First-principles data

hexagonal Zr$_{3}$Rh$_{2}$In$_{3}$ (space group P-62m)
functional: PET-OMAD-S (machine-learned potential)
bulk modulus: 121 GPa